Measurements on P2Pd (C2/c) find a band gap of 0.65 eV. We ran vdW-DF-C09 on P2Pd (I4/mmm, No. 139) and found that its computed bandgap is 0.00 eV.

We ran RPBE on ordered Hf0.6Ti0.4N (R-3m, No. 166) ((0001) in-plane biaxial strain of -1.6%) and found that its computed bandgap is 0.00 eV.

We ran PBE+D2 on Al4TeSe2S (P3m1) (-1.5% biaxial strain in the (0001) plane) and found that its computed bandgap is 0.47 eV.

We ran PBEsol+D3(BJ) on klockmannite CuSe (P63/mmc) (started as P63/mmc) and found that its computed bandgap is 0.00 eV.

When La2ScAlO6 (R-3, No. 148) ([1-100] axis strained uniaxially by +0.5%) is calculated with PBE, the computed bandgap is 4.26 eV.

Experiment gives unstrained HfS2 (P-3m1) a band gap of 1.96 eV. We ran GW (G0W0 from LDA) on CdI2-type hafnium disulfide (+2% [1-100] uniaxial strain, lateral dimensions fixed) (remark: doubtful: the step to a band edge, which was taken from another method's bands, may not hold here) and found that its computed bandgap is 1.94 eV.

When Tl3NbSe4 (I-43m, No. 217) is calculated with PBE, the computed bandgap is 2.09 eV.

We ran HSE06@PBE on Sn5MgO6 (Pm, No. 6) and found that its computed bandgap is 1.11 eV.

Experiment gives unstrained Li3Bi (Fm-3m) a band gap of 0.7 eV (thermal gap). We ran GW (G0W0 from PBE) on lithium bismuthide (P63/mmc, No. 194) (-2.4% [0001] uniaxial strain, lateral dimensions fixed) and found that its computed bandgap is 0.86 eV.

When TaW2MoS8 (P3m1, No. 156) (+3% [1-100] uniaxial strain, lateral dimensions fixed) is calculated with GFN1-xTB (tight binding) (remark: doubtful: it relaxed to a cell whose proportions differ from the given one's by over 8%), the computed bandgap is 0.00 eV.

When WMo2 (P-3m1, No. 164) ([0001] axis strained uniaxially by -1.2%) is calculated with PBE, the computed bandgap is 0.00 eV.

When Ge5SnN8 (I-4) is calculated with PBE, the computed bandgap is 1.65 eV.